Calculated properties

When the aqueous conversion of [GeCl(OH)(H2O)2] (seesaw, singlet) to [GeCl(OH)(H2O)] (trigonal pyramidal, singlet) (balanced by liquid water) is calculated with ωB97M-V/SMD//B3LYP-D4 with no outer waters (remark: not checked against measurements), the standard Gibbs energy change (ΔG°, 25 °C) is -14.2 kJ/mol.

We ran PBE0-D3(BJ)/SMD//B3LYP-D4 with no outer waters on the aqueous conversion of [ReO3(C3H3O4)(H2O)2] (distorted octahedral, singlet, ligand bound by 1 carboxyl O, protonated at carboxyl O) to [ReO3(C3H4O4)(OH)] (trigonal bipyramidal, singlet, ligand bound by 1 carboxyl O, protonated at carboxyl O ×2) (balanced by liquid water; ligand, in any protonation state: malonate) (remark: not checked against measurements) and found that its standard Gibbs energy change (ΔG°, 25 °C) is -10.9 kJ/mol.

When the aqueous conversion of [Hf(C6H10NO4)(OH)(H2O)2] (pentagonal bipyramidal, singlet, ligand bound by 2 alcohol O, 1 amine N and 1 carboxyl O) to [Hf(C6H10NO4)(OH)(H2O)3] (dodecahedral, singlet, ligand bound by 2 alcohol O, 1 amine N and 1 carboxyl O) (balanced by liquid water; ligand, in any protonation state: bicinate) is calculated with ωB97M-V/SMD//B3LYP-D4 with 12 explicit outer waters and a learned potential's vibrations (remark: not checked against measurements; unsure by about 10 kJ/mol), the standard Gibbs energy change (ΔG°, 25 °C) is 22.0 kJ/mol.

We ran PBE0-D3(BJ)/SMD//B3LYP-D4 with no outer waters on the aqueous conversion of [Ce(NCS)(H2O)7]²⁺ (dodecahedral, doublet, ligand bound by 1 N) to [Ce(NCS)(H2O)8]²⁺ (capped square antiprismatic, doublet, ligand bound by 1 N) (balanced by liquid water; ligand, in any protonation state: thiocyanate) (remark: not checked against measurements) and found that its standard Gibbs energy change (ΔG°, 25 °C) is 5.7 kJ/mol.

When the aqueous conversion of [In(C5H8NO2)(H2O)4]²⁺ (octahedral, singlet, ligand bound by 1 amine N and 1 carboxyl O) to [In(C5H9NO2)(OH)(H2O)5]²⁺ (pentagonal bipyramidal, singlet, ligand bound by 1 carboxyl O, protonated at amine N) (balanced by liquid water; ligand, in any protonation state: L-prolinate) is calculated with ωB97M-V/SMD//B3LYP-D4 with 12 explicit outer waters and a learned potential's vibrations (remark: not checked against measurements; unsure by about 10 kJ/mol), the standard Gibbs energy change (ΔG°, 25 °C) is 24.0 kJ/mol.

When the aqueous conversion of [Sn(C2H6O7P2)(OH)(H2O)]⁻ (distorted seesaw, singlet, ligand bound by 2 phosphoryl O, protonated at alcohol O and phosphoryl O ×2) to [Sn(C2H6O7P2)(OH)]⁻ (trigonal pyramidal, singlet, ligand bound by 2 phosphoryl O, protonated at alcohol O and phosphoryl O ×2) (balanced by liquid water; ligand, in any protonation state: 1-hydroxyethane-1,1-diphosphonate) is calculated with r2SCAN-D4/SMD//B3LYP-D4 with no outer waters (remark: not checked against measurements), the standard Gibbs energy change (ΔG°, 25 °C) is -2.9 kJ/mol.

We ran ωB97M-V/SMD//B3LYP-D4 with no outer waters on the aqueous conversion of [Ce(C4H2O4)(H2O)8]⁺ (capped square antiprismatic, doublet, ligand bound by 1 carboxyl O) to [Ce(C4H2O4)(H2O)7]⁺ (dodecahedral, doublet, ligand bound by 1 carboxyl O) (balanced by liquid water; ligand, in any protonation state: maleate) (remark: not checked against measurements) and found that its standard Gibbs energy change (ΔG°, 25 °C) is -6.8 kJ/mol.

We ran ωB97M-V/SMD//B3LYP-D4 with 12 explicit outer waters and a learned potential's vibrations on the aqueous conversion of [Mn(NH3)5(H2O)]³⁺ (octahedral, quintet) to [Mn(NH3)5(H2O)]³⁺ (octahedral, triplet) (remark: not checked against measurements; unsure by about 10 kJ/mol) and found that its standard Gibbs energy change (ΔG°, 25 °C) is 33.0 kJ/mol.

When the aqueous conversion of [Bi(C2H7O7P2)(H2O)7]²⁺ (dodecahedral, singlet, ligand bound by 1 phosphoryl O, protonated at alcohol O and phosphoryl O ×3) to [Bi(C2H7O7P2)(H2O)6]²⁺ (square antiprismatic, singlet, ligand bound by 2 phosphoryl O, protonated at alcohol O and phosphoryl O ×3) (balanced by liquid water; ligand, in any protonation state: 1-hydroxyethane-1,1-diphosphonate) is calculated with ωB97M-V/SMD//B3LYP-D4 with no outer waters (remark: not checked against measurements), the standard Gibbs energy change (ΔG°, 25 °C) is -11.5 kJ/mol.

When the aqueous conversion of [In(C6H18N4)(H2O)2]³⁺ (distorted octahedral, singlet, ligand bound by 4 amine N) to [In(C6H18N4)(H2O)3]³⁺ (capped trigonal prismatic, singlet, ligand bound by 4 amine N) (balanced by liquid water; ligand, in any protonation state: triethylenetetramine) is calculated with r2SCAN-D4/SMD//B3LYP-D4 with no outer waters (remark: not checked against measurements), the standard Gibbs energy change (ΔG°, 25 °C) is 8.0 kJ/mol.

When the aqueous conversion of [Pd(C2H6NO)(H2O)2]⁺ (square planar, singlet, ligand bound by 1 alcohol O and 1 amine N) to [Pd(C2H7NO)(OH)(H2O)2]⁺ (square planar, singlet, ligand bound by 1 amine N, protonated at alcohol O) (balanced by liquid water; ligand, in any protonation state: ethanolamine) is calculated with ωB97M-V/SMD//B3LYP-D4 with 12 explicit outer waters and a learned potential's vibrations (remark: not checked against measurements; unsure by about 10 kJ/mol), the standard Gibbs energy change (ΔG°, 25 °C) is 22.0 kJ/mol.

We ran ωB97M-V/SMD//B3LYP-D4 with no outer waters on the aqueous conversion of [Ti(C4H3O5)(OH)3]²⁻ (distorted octahedral, singlet, ligand bound by 1 alcohol O and 2 carboxyl O) to [Ti(C4H3O5)(OH)3(H2O)]²⁻ (octahedral, singlet, ligand bound by 1 alcohol O and 1 carboxyl O) (balanced by liquid water; ligand, in any protonation state: L-malate) (remark: not checked against measurements) and found that its standard Gibbs energy change (ΔG°, 25 °C) is 18.4 kJ/mol.

When the aqueous conversion of [La(C6H4O2)2(H2O)5]⁻ (distorted capped square antiprismatic, singlet, ligand bound by 4 phenolic O) to [La(C6H4O2)2(H2O)3]⁻ (capped octahedral, singlet, ligand bound by 4 phenolic O) (balanced by liquid water; ligand, in any protonation state: catecholate) is calculated with r2SCAN-D4/SMD//B3LYP-D4 with no outer waters (remark: not checked against measurements), the standard Gibbs energy change (ΔG°, 25 °C) is -1.3 kJ/mol.

When the aqueous conversion of [Y(C2O4)2(H2O)4]⁻ (dodecahedral, singlet, ligand bound by 4 carboxyl O) to [Y(C2O4)2(H2O)5]⁻ (capped square antiprismatic, singlet, ligand bound by 4 carboxyl O) (balanced by liquid water; ligand, in any protonation state: oxalate) is calculated with r2SCAN-D4/SMD//B3LYP-D4 with no outer waters (remark: not checked against measurements), the standard Gibbs energy change (ΔG°, 25 °C) is 18.5 kJ/mol.

When the aqueous conversion of [Fe(C2H3O2)(OH)(H2O)4] (octahedral, quintet, ligand bound by 1 carboxyl O) to [Fe(C2H3O2)(OH)(H2O)2] (trigonal bipyramidal, quintet, ligand bound by 2 carboxyl O) (balanced by liquid water; ligand, in any protonation state: acetate) is calculated with ωB97M-V/SMD//B3LYP-D4 with no outer waters (remark: not checked against measurements), the standard Gibbs energy change (ΔG°, 25 °C) is -7.0 kJ/mol.

We ran r2SCAN-D4/SMD//B3LYP-D4 with no outer waters on the aqueous conversion of [Ca(NH2OH)(OH)(H2O)6]⁺ (dodecahedral, singlet, ligand bound by 1 amine N, protonated at O on N) to [Ca(NH2OH)(OH)(H2O)4]⁺ (octahedral, singlet, ligand bound by 1 amine N, protonated at O on N) (balanced by liquid water; ligand, in any protonation state: hydroxylamine) (remark: not checked against measurements) and found that its standard Gibbs energy change (ΔG°, 25 °C) is -1.4 kJ/mol.

We ran ωB97M-V/SMD//B3LYP-D4 with no outer waters on the aqueous conversion of [Bi(C2H8N2)(OH)(H2O)4]²⁺ (distorted pentagonal bipyramidal, singlet, ligand bound by 2 amine N) to [Bi(C2H8N2)(OH)(H2O)3]²⁺ (octahedral, singlet, ligand bound by 2 amine N) (balanced by liquid water; ligand, in any protonation state: ethylenediamine) (remark: not checked against measurements) and found that its standard Gibbs energy change (ΔG°, 25 °C) is -7.6 kJ/mol.

We ran LC-ωPBE-D3(BJ)/SMD//B3LYP-D4 with no outer waters on the aqueous conversion of [VO(HPO4)(H2O)4] (distorted octahedral, doublet, ligand bound by 1 phosphoryl O, protonated at phosphoryl O) to [VO(HPO4)(H2O)2] (square pyramidal, doublet, ligand bound by 2 phosphoryl O, protonated at phosphoryl O) (balanced by liquid water; ligand, in any protonation state: phosphate) (remark: not checked against measurements) and found that its standard Gibbs energy change (ΔG°, 25 °C) is -12.4 kJ/mol.

We ran PBE0-D3(BJ)/SMD//B3LYP-D4 with no outer waters on the aqueous conversion of [Cr(C2H8N2)2(H2O)2]³⁺ (octahedral, quartet, ligand bound by 4 amine N) to [Cr(C2H8N2)(C2H9N2)(OH)(H2O)2]³⁺ (octahedral, quartet, ligand bound by 3 amine N, protonated at amine N) (balanced by liquid water; ligand, in any protonation state: ethylenediamine) (remark: not checked against measurements) and found that its standard Gibbs energy change (ΔG°, 25 °C) is 13.4 kJ/mol.

When the aqueous conversion of [Ti(C2H3O3)(OH)(H2O)4]²⁺ (octahedral, singlet, ligand bound by 1 alcohol O, protonated at carboxyl O) to [TiO(C2H4O3)(H2O)4]²⁺ (octahedral, singlet, ligand bound by 1 carboxyl O, protonated at alcohol O and carboxyl O) (balanced by liquid water; ligand, in any protonation state: glycolate) is calculated with ωB97M-V/SMD//B3LYP-D4 with no outer waters (remark: not checked against measurements), the standard Gibbs energy change (ΔG°, 25 °C) is 8.0 kJ/mol.

When the aqueous conversion of [Cu(NO3)3]²⁻ (distorted trigonal planar, singlet, ligand bound by 3 O) to [Cu(NO3)3(H2O)]²⁻ (tetrahedral, singlet, ligand bound by 3 O) (balanced by liquid water; ligand, in any protonation state: nitrate) is calculated with ωB97M-V/SMD//B3LYP-D4 with no outer waters (remark: not checked against measurements), the standard Gibbs energy change (ΔG°, 25 °C) is 7.1 kJ/mol.

We ran LC-ωPBE-D3(BJ)/SMD//B3LYP-D4 with no outer waters on the aqueous conversion of [Ge(C2H5NO2)(OH)(H2O)]⁺ (trigonal pyramidal, singlet, ligand bound by 1 carboxyl O, protonated at amine N) to [Ge(C2H4NO2)(H2O)2]⁺ (seesaw, singlet, ligand bound by 1 amine N and 1 carboxyl O) (balanced by liquid water; ligand, in any protonation state: glycinate) (remark: not checked against measurements) and found that its standard Gibbs energy change (ΔG°, 25 °C) is 6.7 kJ/mol.

We ran ωB97M-V/SMD//B3LYP-D4 with 12 explicit outer waters and a learned potential's vibrations on the aqueous conversion of [Ni(NH2OH)(OH)(H2O)4]⁺ (octahedral, triplet, ligand bound by 1 amine N, protonated at O on N) to [Ni(NH2O)(H2O)5]⁺ (octahedral, triplet, ligand bound by 1 amine N) (balanced by liquid water; ligand, in any protonation state: hydroxylamine) (remark: not checked against measurements; unsure by about 10 kJ/mol) and found that its standard Gibbs energy change (ΔG°, 25 °C) is 5.0 kJ/mol.

We ran r2SCAN-D4/SMD//B3LYP-D4 with no outer waters on the aqueous conversion of [Cd(C2H8N2)2(H2O)2]²⁺ (distorted octahedral, singlet, ligand bound by 4 amine N) to [Cd(C2H8N2)2(H2O)]²⁺ (trigonal bipyramidal, singlet, ligand bound by 4 amine N) (balanced by liquid water; ligand, in any protonation state: ethylenediamine) (remark: not checked against measurements) and found that its standard Gibbs energy change (ΔG°, 25 °C) is 2.5 kJ/mol.

When the aqueous conversion of [Ce(C3H5O3)(H2O)7]²⁺ (tricapped trigonal prismatic, doublet, ligand bound by 1 alcohol OH and 1 carboxyl O, protonated at coordinated alcohol O) to [Ce(C3H5O3)(H2O)7]²⁺ (square antiprismatic, doublet, ligand bound by 1 carboxyl O, protonated at alcohol O) (ligand, in any protonation state: L-lactate) is calculated with ωB97M-V/SMD//B3LYP-D4 with no outer waters (remark: not checked against measurements), the standard Gibbs energy change (ΔG°, 25 °C) is 9.2 kJ/mol.

When the aqueous conversion of [In(C3H4N2)2(OH)(H2O)3]²⁺ (octahedral, singlet, ligand bound by 2 ring N, protonated at ring N ×2) to [In(C3H4N2)2(OH)(H2O)2]²⁺ (trigonal bipyramidal, singlet, ligand bound by 2 ring N, protonated at ring N ×2) (balanced by liquid water; ligand, in any protonation state: imidazole) is calculated with r2SCAN-D4/SMD//B3LYP-D4 with no outer waters (remark: not checked against measurements), the standard Gibbs energy change (ΔG°, 25 °C) is 19.5 kJ/mol.

We ran ωB97M-V/SMD//B3LYP-D4 with no outer waters on the aqueous conversion of [Cu(H2P2O7)(H2O)2]⁻ (distorted T-shaped, singlet, ligand bound by 1 phosphoryl O, protonated at phosphoryl O ×2) to [Cu(H2P2O7)(H2O)]⁻ (T-shaped, singlet, ligand bound by 2 phosphoryl O, protonated at phosphoryl O ×2) (balanced by liquid water; ligand, in any protonation state: pyrophosphate) (remark: not checked against measurements) and found that its standard Gibbs energy change (ΔG°, 25 °C) is -9.8 kJ/mol.

We ran ωB97M-V/SMD//B3LYP-D4 with no outer waters on the aqueous conversion of [Mn(C6H5O7)(H2O)3] (octahedral, quintet, ligand bound by 1 alcohol O and 2 carboxyl O, protonated at carboxyl O) to [Mn(C6H5O7)(H2O)2] (square pyramidal, quintet, ligand bound by 1 alcohol O and 2 carboxyl O, protonated at carboxyl O) (balanced by liquid water; ligand, in any protonation state: citrate) (remark: not checked against measurements) and found that its standard Gibbs energy change (ΔG°, 25 °C) is 20.6 kJ/mol.

We ran PBE0-D3(BJ)/SMD//B3LYP-D4 with no outer waters on the aqueous conversion of [Pb(C3H2O4)(OH)(H2O)2]⁻ (distorted seesaw, singlet, ligand bound by 1 carboxyl O) to [Pb(C3H2O4)(OH)]⁻ (trigonal pyramidal, singlet, ligand bound by 2 carboxyl O) (balanced by liquid water; ligand, in any protonation state: malonate) (remark: not checked against measurements) and found that its standard Gibbs energy change (ΔG°, 25 °C) is -28.5 kJ/mol.

We ran ωB97M-V/SMD//B3LYP-D4 with no outer waters on the aqueous conversion of [Ni(H2O2)(O2)(H2O)4]⁺ (octahedral, quartet, ligand bound by 1 O and 1 OH, protonated at O and coordinated O) to [Ni(H2O2)(O2)(H2O)3]⁺ (square pyramidal, doublet, ligand bound by 1 O and 1 OH, protonated at O and coordinated O) (balanced by liquid water; ligand, in any protonation state: peroxide) (remark: not checked against measurements; a ligand is largely a radical, so the oxidation state is only formal) and found that its standard Gibbs energy change (ΔG°, 25 °C) is 51.8 kJ/mol.

When the aqueous conversion of [Ge(C6H4O2)2(OH)(H2O)]⁻ (octahedral, singlet, ligand bound by 4 phenolic O) to [Ge(C6H4O2)(C6H5O2)(OH)2]⁻ (trigonal bipyramidal, singlet, ligand bound by 3 phenolic O, protonated at phenolic O) (balanced by liquid water; ligand, in any protonation state: catecholate) is calculated with PBE0-D3(BJ)/SMD//B3LYP-D4 with no outer waters (remark: not checked against measurements), the standard Gibbs energy change (ΔG°, 25 °C) is 6.0 kJ/mol.

We ran PBE0-D3(BJ)/SMD//B3LYP-D4 with no outer waters on the aqueous conversion of [Hg(NH2OH)(OH)(H2O)2]⁺ (distorted seesaw, singlet, ligand bound by 1 amine N, protonated at O on N) to [Hg(NH2OH)(OH)(H2O)]⁺ (T-shaped, singlet, ligand bound by 1 amine N, protonated at O on N) (balanced by liquid water; ligand, in any protonation state: hydroxylamine) (remark: not checked against measurements) and found that its standard Gibbs energy change (ΔG°, 25 °C) is -4.4 kJ/mol.